Calculated properties

When an O atom (bonded to 2 In, 1 Ga and 1 Zn; 2.53 Å from the defect) at interstitial H (charge -1; as H on metal; nearest metals Zn at 1.8 Å, In at 1.9 Å, Zn at 2.5 Å, In at 3.4 Å and Zn at 3.5 Å) in amorphous InGaZnO4 (cooled at 3 K/ps) is calculated with r2SCAN (remark: such values missed their lab check; a learned potential made the glass; usually not the lowest form at this charge; includes a lasting rearrangement of the glass), the ¹⁷O NMR quadrupolar coupling parameter C_Q is 2.54 MHz and the asymmetry ηQ of the quadrupole coupling tensor is 0.45.